We ran r2SCAN+rVV10 on orthorhombic BaSrAuN (space group Cmcm) and found that its formation energy is -0.76 eV/atom. We ran r²SCAN on monoclinic Zr₇C₂ (space group C2/m) and found that its formation energy is -0.41 eV/atom. When monoclinic Na₂HfS₃ (space group C2/m) is calculated with r²SCAN, the formation energy is -1.72 eV/atom. We ran r²SCAN on triclinic BaMgMoO₅ (space group P-1) and found that its formation energy is -2.65 eV/atom. We ran r²SCAN on orthorhombic W₄CrFePtCu (space group Pbcm) and found that its formation energy is -0.03 eV/atom. When cubic Mg₃OsO₆ (space group Ia-3) is calculated with r²SCAN, the formation energy is -2.20 eV/atom. When tetragonal Ta₂MnNi₆Ga₃ (space group I4/mmm) is calculated with r²SCAN, the formation energy is -0.35 eV/atom. When Ba3FeWN5 (space group Cmc21) is calculated with r²SCAN, the formation energy is -0.96 eV/atom. We ran r²SCAN on orthorhombic Co₄Rh₅Pt (space group C222₁) and found that its formation energy is -0.04 eV/atom. We ran r2SCAN+U on Cu4Co2O5 (space group Pc) and found that its formation energy is -0.74 eV/atom. When trigonal Se (space group P3121) is calculated with r2SCAN+rVV10, the formation energy is 0.00 eV/atom. Experiment gives Se (amorphous, vitreous) a formation enthalpy of 5 kJ/mol (298 K, relative to gray Se). When rhombohedral ZrFe₃ (space group R3m) is calculated with r²SCAN, the formation energy is -0.15 eV/atom.